Simulation summary

We ran r2SCAN+rVV10 on an unsupported 6-cation-layer HfO2 (001) slab cleaved from the tetragonal P42/nmc phase (orientation given for a 3.6 × 3.6 × 5.2 Å bulk cell, each surface carrying 2 adsorbed HCl per 25 Å²) (remark: not checked against measurements) and found that its average net cation charge from Bader analysis in cation layer 1 from the surface, mean of both surfaces is 2.62 e, its average net cation charge from Bader analysis in cation layer 2 from the surface, mean of both surfaces is 2.67 e and its average net cation charge from Bader analysis in cation layer 3 from the surface, mean of both surfaces is 2.67 e. We ran HSE on Sb incorporated on the N sublattice (SbN) in AlN (charge-state-specific ground-state geometry) (remark: it may have changed its form; not checked against measurements) and found that its strain-induced shift in formation energy under -2% in-plane biaxial strain on (001), q = +2, EF = E_VBM is 451 meV. When Mg on Ta's site in amorphous Ta36Si14N50 (mean over sites) is calculated with PBEsol on r2SCAN geometries (remark: not checked against measurements; a learned potential made the glass; only 1 site gave a value), the formation energy of the substitutional atom, bulk Mg and Ta references is 0.22 eV. When a Zn atom (neighbours O at 1.94, 1.94 and 2.00 Å; nearest metal Ga at 2.96 Å; 1.93 Å from the defect) at an O vacancy (charge +1; the missing O was bonded to 1 Ga and 2 Zn; nearest metals Ga at 1.8 Å, Zn at 1.9 Å, Zn at 2.6 Å, Zn at 2.8 Å and Zn at 2.9 Å) in amorphous Ga-Zn oxide (Ga:Zn = 1:5) is calculated with HSE06 on r2SCAN geometries (remark: a learned potential made the glass; this form is never the stable one in HSE06), the local s spin magnetization inside the PAW sphere is 0.019 electrons, the α minus β p-electron population in the atom's PAW sphere is 0.031 electrons and the atomic d spin population ρd within the PAW radius is 0.012 electrons. When Ga on Si's site next to interstitial C in diamond cubic Si (Fd-3m) (charge -1, Cs symmetry, local vibrational mode: the 2nd highest of 3) is calculated with r²SCAN, the wave number within the harmonic approximation is 807 1/cm, the vibrational wavenumber in the harmonic approximation using a cell with 64 sites and a single k point is 775 1/cm, the harmonic vibrational wavenumber after ¹²C → ¹³C isotopic substitution of the defect's C is 785 1/cm and the harmonic frequency with one ²⁸Si atom 1.75 Å from the defect's C replaced by ³⁰Si is 801 1/cm. We ran rev-vdW-DF2 on the reaction CH2CH* → C2H2* + H* on Mo(110) (remark: this method missed its lab check; the saddle is mainly another motion than the bond's breaking) and found that its activation energy from the adsorbed reactant is 0.05 eV. When an In atom (neighbours O at 2.03, 2.04, 2.05 and 2.09 Å; nearest metal Ga at 3.24 Å; 5.73 Å from the defect) at an O vacancy (charge +1; the missing O was bonded to 2 In, 1 Ga and 1 Zn; nearest metals In at 2.0 Å, Zn at 2.2 Å, Ga at 2.3 Å, In at 2.8 Å and Zn at 3.2 Å) in InGaZnO4 (amorphous) is calculated with HSE06 on r2SCAN geometries (remark: not checked against measurements; a learned potential made the glass; it may ionize in a larger cell; this method's Ga and In couplings were 30 to 70% too small in two measured radicals; the isotropic part lacks core polarization; this form is never the stable one in HSE06), the ¹¹⁵In isotropic hyperfine coupling constant is 53.4 MHz, the principal ¹¹⁵In hyperfine coupling constant of least magnitude is 52.5 MHz, the principal ¹¹⁵In hyperfine coupling constant of intermediate magnitude is 52.8 MHz and the largest-magnitude principal value of the ¹¹⁵In hyperfine tensor is 54.8 MHz. We ran RPBE ΔSCF on r2SCAN+rVV10 geometries on an F atom (bonded to Al and Ru of the surface; one of 2 alike) of reacted F2 (split into 2 × F (on Al and Ru)) on bare RuAl(110) (coverage 1.00 per nm²) (remark: not checked against measurements; other products may be lower) and found that its F 1s binding energy shift relative to F bonded to F in gas-phase F2, after adding the work function of the adsorbate-free surface is -7.92 eV. When an In atom (neighbours O at 2.08, 2.09, 2.12, 2.14, 2.26 and 2.27 Å; nearest metal In at 3.13 Å; 2.58 Å from the defect) at interstitial H (charge +1; as a hydroxyl; nearest metals In at 2.4 Å, In at 2.6 Å, In at 2.8 Å, In at 2.9 Å and In at 3.4 Å) in amorphous In-Ga-Zn oxide (In:Ga:Zn = 3:1:2) is calculated with LAK on r2SCAN geometries (remark: such values missed their lab check, which had only other elements; a learned potential made the glass), the ¹¹⁵In NMR quadrupolar coupling parameter C_Q is 139 MHz and the η (EFG) is 0.49. We ran r²SCAN on antipolar orthorhombic (Pbca) HfO2 with Y on 6.25% of the cation sites and compensating vacancies on 1.56% of the O sites, with the dopants filling adjacent cation planes in turn, normal to the polar phase's b axis (supercell of Hf30Y2O63, σij = 0 for all components) and found that its minimum pseudocubic lattice parameter is 5.024 Å, its middle pseudocubic lattice parameter is 5.090 Å and its longest pseudocubic lattice constant is 5.245 Å. We ran HSE06 on r2SCAN geometries on an O vacancy (charge +1; the missing O was bonded to 3 Ga; nearest metals Ga at 1.7 Å, Ga at 1.9 Å, Ga at 2.0 Å, Ga at 3.1 Å and Ga at 3.4 Å) in Ga2O3 (amorphous) (remark: not checked against measurements; a learned potential made the glass; this form is never the stable one in HSE06) and found that its overall ESR hyperfine broadening from In, Ga and H nuclei (standard deviation σ) is 82.5 mT, its rms width of the whole ESR spectrum from In, Ga and H hyperfine coupling with the dominant nucleus omitted is 12.3 mT and its PR_spin (fraction of cell, ≈180 atoms) is 0.036. When the gas-phase reaction AlMeCl2(NMe3) → AlMeCl2 + NMe3 is calculated with PBE0-D3(BJ) (remark: this method missed its lab check), the bond dissociation enthalpy (BDE) at 298 K is 154.1 kJ mol⁻¹ and the reaction entropy change at 298 K, 1 bar is 173 J/(mol K). We ran PBE0-D3(BJ)//ωB97X-D3(BJ) on the gas-phase dissociative ionization e⁻ + GaMe3(SMe2) → GaMe2(SMe2)⁺ + CH3 + 2 e⁻ (remark: not checked against measurements) and found that its Eth (thermochemical, 0 K) is 8.06 eV. When an O atom (bonded to 3 In and 1 Zn; to 2 In and 1 Zn without the defect; 2.45 Å from the defect) at an O vacancy (charge +2; the missing O was bonded to 3 In and 1 Zn; nearest metals In at 2.4 Å, Zn at 2.5 Å, In at 2.6 Å, In at 2.6 Å and In at 3.4 Å) in a-In–Ga–Zn–O with cation ratio In:Ga:Zn = 2:1:1 is calculated with LAK on r2SCAN geometries (remark: such values missed their lab check; a learned potential made the glass), the nuclear quadrupole coupling constant C_Q of ¹⁷O is 1.93 MHz. We ran r2SCAN+rVV10 on hexafluoroacetylacetone (enol) adsorbed on Ir(111), with a quarter layer of O in fcc hollows (2×2) (molecularly adsorbed at 0.98 per nm²) (remark: a bond of the surface opens) and found that its shortest interfacial O-Ir bond, adsorbate O to substrate Ir is 2.14 Å, its shortest interfacial C-Ir bond, adsorbate C to substrate Ir is 2.15 Å, its shortest interfacial C-O bond, adsorbate C to substrate O is 1.33 Å, its largest change in carbon-carbon bond length on adsorption is 0.188 Å, its largest adsorption-induced change in C-O bond length is 0.184 Å and its largest adsorption-induced change in O-H bond length is -0.038 Å. When gaseous Nb(O)Me3⁺ (doublet, cation of: trimethyloxoniobium) is calculated with ωB97X-D3(BJ), the r(Nb-O) is 1.659 Å, the distance from the Nb centre to the nearest ligand C atom is 2.095 Å, the longest Nb–C distance from the central atom to a ligand is 2.473 Å, the minimum C-Nb-C angle is 109 deg, the maximum C-Nb-C angle is 116 deg and the minimum C-Nb-O angle is 103 deg. When the gas-phase reaction Sc(OtBu)3 + NH3 → Sc(NH2)(OtBu)2 + tBuOH is calculated with PBE0-D3(BJ), the imaginary frequency of the transition state (absolute value) is 667 1/cm, the N-H distance of the breaking bond at the TS is 1.454 Å, the Sc-O distance of the breaking bond at the TS is 2.127 Å, the r‡(O···H), forming is 1.118 Å and the r‡(Sc···N), forming is 2.147 Å. When Ni(CO)3 + SiH4 → NiH(SiH3)(CO)3 (gas phase, oxidative addition) is calculated with PW6B95-D3(BJ)//ωB97X-D3(BJ) (remark: the same calculation in ωB97M-V missed its lab check on transition metals' reaction enthalpies; a species has a lower, rearranged form), the molar reaction enthalpy ΔrH at T = 298 K is 33.1 kJ mol⁻¹. When the reaction CH3CHCH* → CH2CHCH* + H* on Cu(111) is calculated with optB88-vdW//rev-vdW-DF2 (remark: not checked against measurements), the reaction energy with each species adsorbed separately is 0.57 eV. When HCOOH on β-Si3N4(0001) with surface coverages of 6.0 OH/nm² and 6.0 NH/nm² (molecularly adsorbed at 0.67 per nm²) is calculated with RPBE-D3//r2SCAN+rVV10 (remark: not checked against measurements; the surface is metastable, as it has a lower form), the binding energy to the surface (negative if bound) is -0.55 eV. When the gas-phase dissociation InH3(OMe2) → InH3 + Me2O is calculated with ωB97M-V//ωB97X-D3(BJ) (remark: not checked against measurements), the D_0 is 0.57 eV. When the gas-phase reaction La(OiPr)3 + NH3 → La(NH2)(OiPr)2 + iPrOH is calculated with ωB97M-V//PBE0-D3(BJ) (remark: not checked against measurements; the saddle lies below the separated products; the reactants first form a complex; the barrier from the reactants' complex may be much higher), the one-step enthalpic barrier at 298 K, measured from the isolated reactants is -7.0 kJ mol⁻¹, the ΔG‡ (298 K, 1 bar), one step, relative to separated reactants is 40 kJ mol⁻¹, the ΔG‡ (500 K, 1 bar), one step, relative to separated reactants is 72 kJ mol⁻¹ and the ΔG‡ (700 K, 1 bar), one step, relative to separated reactants is 104 kJ mol⁻¹. When Mg-doped monoclinic Hf0.5Zr0.5O2 (P21/c) with Mg on 3.12% of cation sites and charge-compensating vacancies on 1.56% of O sites (in-plane lattice fixed to the polar phase's (001) plane at -3% biaxial strain, most stable orientation of this phase, one Zr16Hf15MgO63 special quasirandom structure) is calculated with r2SCAN+rVV10 (remark: not checked against measurements), the ΔE vs. polar Pca21 film is -27.0 meV per formula unit. When gaseous TiH(NEt2)3 is calculated with PBE0-D3(BJ), the total dipole moment is 2.05 D, the HOMO level is -6.22 eV, the computed E_gap (HOMO-LUMO) is 5.79 eV, the ZPVE is 1108.0 kJ mol⁻¹, the standard molar entropy at 298 K is 666 J/(mol K) and the harmonic frequency of the strongest IR band is 1621 1/cm.